the CuNb₃Ru₄(1 0 0) surface (space group I4/mmm) (film 11.0 angstroms in thickness) was studied in PBEsol, where its surface energy σ equals 2.58 J m⁻².
Within LDA, a slab model of the (100) surface of FeO₆Sb₂ (thickness t ≈ 9 Å) is found to have a calculated bandgap energy of 0.00 eV.
Within PBEsol, a (010) film of BeZnS2 (about 7 Å thick ({110} on the underlying cubic axes), with Te for the outermost S) is found to have an E_vac − E_CBM of 3.26 eV.
Tin replacing germanium (site 2 of 3) in BaGe₃Sr (space group C2/c) (1 out of 18) was studied in PBEsol, where its N(E) within ~0.4 eV of EF equals 0.478 states/eV per atom.